We ran scalar-relativistic CCSD(T) on a neutral Zn atom interacting with a neutral Bi atom in vacuum (lowest-energy electronic solution found, vs. two non-interacting atoms) (remark: not checked against measurements; lacks spin-orbit coupling, which matters here) and found that its interaction energy (1.1 Å apart) is 132.2 eV, its interaction energy (1.2 Å apart) is 83.95 eV, its interaction energy (1.3 Å apart) is 53.86 eV, its interaction energy (1.4 Å apart) is 34.91 eV, its interaction energy (1.5 Å apart) is 22.76 eV and its interaction energy (1.6 Å apart) is 14.88 eV. When interstitial O atom in the vicinity of the a-HfO2/a-InGaZnO4 interface (3.9 Å from interface 1 in a-HfO2, coordinated by 3 Hf and 1 O in the +2 charge state and by 3 Hf in the -2 charge state) is calculated with r2SCAN (remark: one site in one model; includes a wider rearrangement of the stack; the defect moves or rebonds away from this site; not converged with the cell's size; its depth differs with its charge; the same calculation in HSE06 missed its lab check), the effective correlation energy U (charge -1) is -1.25 eV. We ran BEEF-vdW on rescaled rev-vdW-DF2 geometries on a single antimony atom substituted into the ruthenium lattice 0.7 Å beneath the (10-10) face (antimony relaxes away from the ideal site) (remark: the same calculation in rev-vdW-DF2 missed its lab check on pure metals) and found that its substitution energy (Sb taken from gaseous SbH3 minus 3/2 H2, Ru returned to solid Ru) is -2.77 eV and its segregation energy (from the like site 4.6 Å deep, negative if this site is favored) is -2.28 eV. We ran LAK on r²SCAN geometries on a Ga atom (neighbours O at 1.85, 1.91 and 1.92 Å; nearest metal Ga at 3.11 Å; 1.71 Å from the defect) with the most spin in its sphere at an O vacancy (charge +1; the missing O was bonded to 1 In, 2 Ga and 1 Zn; nearest metals Ga at 1.7 Å, Zn at 2.2 Å, In at 2.6 Å, Ga at 2.8 Å and Ga at 3.1 Å) in amorphous phase of In-Ga-Zn-O with 1:3:6 cation stoichiometry (remark: a learned potential made the glass; this form is never the stable one in HSE06) and found that its net s spin on the atom (in its PAW sphere) is 0.120 electrons, its net p spin on the atom (in its PAW sphere) is 0.091 electrons and its net d spin on the atom (in its PAW sphere) is 0.004 electrons. When the Langmuir–Hinshelwood step cyclo[C(CHCH3)CHCHCHCH](a) + O(a) → cyclo[C(CHCH2)CHCHCHCH](a) + OH(a) over Ni(111) is calculated with rev-vdW-DF2 (remark: not checked against measurements), the reaction energy (each species adsorbed separately) is 0.03 eV. We ran ωB97M(2)//PBE0-D3(BJ) on the gas-phase reaction SiEtCl3 → SiHCl3 + C2H4 (remark: not checked against measurements) and found that its reaction enthalpy at 298 K is 150.2 kJ/mol. We ran PBEsol on rescaled r²SCAN geometries on an added fluorine atom in amorphous W2N (mean over sampled cells, zero-point vibrations neglected) (remark: not checked against measurements; the glass itself settled at a site, which makes this unsure; a most stable site has a host atom moved to another place, and a lower one may have been missed; a cell of the glass isn't fully settled; leaves out a cell with no converged saddle; for H in metallic glasses such barriers are mostly above the measured ones; a learned potential made the glass) and found that its activation energy of diffusion is 2.91 eV. We ran r2SCAN on a carbon vacancy in 4H-silicon carbide (ground-state configuration in each charge state) (remark: not checked against measurements) and found that its lowest principal value of the elastic dipole (positive if it expands the crystal) (charge 0) is -12.4 eV, its middle principal value of the elastic dipole (positive if it expands the crystal) (charge 0) is -8.2 eV and its highest principal value of the elastic dipole (positive if it expands the crystal) (charge 0) is 13.4 eV.